Hf₄Al₂CN (P3̄m1), Va_N[0], 32-atom simulation cell, with respect to the elemental phases by PET-OMat-S (machine-learned potential) → defect formation energy 4.15 eV
InSnPBr (R3m), neutral Sn-on-P antisite, 28-atom cell, from the pure elements by LDA (remark: doubtful: it includes the strain energy of another functional's geometry) → defect formation energy 0.48 eV
HfSnGe₂O₈ (I4̄), Hᵢ[0], 24-atom simulation cell, with respect to the elemental phases by r²SCAN (remark: doubtful: it includes the strain energy of another functional's geometry) → defect formation energy 1.74 eV
Ca₄PSbO (I4mm), Va_O[0], 35-atom simulation cell, with respect to the elemental phases by PBE (remark: doubtful: it includes the strain energy of another functional's geometry) → defect formation energy 6.42 eV
ordered ZnS₀.₆Se₀.₄ (Cm), Va_S[0] (site 2 of 3), 30-atom simulation cell, with respect to the elemental phases by r²SCAN → defect formation energy 4.18 eV
SiC (P3m1), Va_Si[0] (site 1 of 3), 24-atom supercell, C-rich conditions by MACE-MPA-0+D3(BJ) (machine-learned potential) → defect formation energy 3.69 eV
GaAlN2 (R-3m), neutral Ga-on-Al antisite, 32-atom cell, from the pure elements by r²SCAN (remark: doubtful: it includes the strain energy of another functional's geometry) → defect formation energy 2.68 eV
Co4Al3Fe (Im-3m), neutral Co-on-Al antisite, 32-atom cell, from the pure elements by PBEsol (remark: doubtful: it includes the strain energy of another functional's geometry) → defect formation energy 1.85 eV